{"formula": "Pt3La2Sb", "sg": "#69", "xc": "r²SCAN", "average Bader volume per La atom [Å^3]": 21.4, "average Bader volume per Pt atom [Å^3]": 25.6, "average Bader volume per Sb atom [Å^3]": 26.3}
{"formula": "SnAu3Ba6", "sg": "#11", "xc": "r²SCAN", "plasma energy [eV]": 1.32, "r.m.s. Fermi speed [×10⁵ m/s]": 2.05, "ρλ [×10⁻¹⁶ Ω m²]": 62.2, "lowest plasma frequency ω_p [eV]": 1.10, "maximum plasma frequency [eV]": 1.51, "resistivity–mean free path product along the best axis [×10⁻¹⁶ Ω m²]": 51.2}
{"formula": "ordered Cr2Ga0.5Al0.5", "sg": "#123", "xc": "r²SCAN", "ρλ product along the least favorable axis [×10⁻¹⁶ Ω m²]": 197, "spin polarisation of the current [%]": -35}
{"formula": "In8Cu4La", "sg": "#139", "xc": "r²SCAN", "average interband dielectric loss factor ε″ over the 800–2500 nm band": 67}